| formula | symmetry | case | theory | result |
|---|---|---|---|---|
| CuH | P63mc | +1.2% biaxial strain in the (0001) plane | LDA | directionally averaged hole effective mass (harmonic mean) 0.429 m_e; elastic strain energy 0.941 meV per atom; mean in-plane normal stress in the tension-positive convention 1.809 GPa |
| MnPt5 | Cmmm | - | LDA | density of states within about 0.2 eV of the Fermi energy 1.129 states/eV per atom; spin polarisation in the vicinity of the Fermi level 26.05 %; max. atomic spin moment ms 3.446 μB |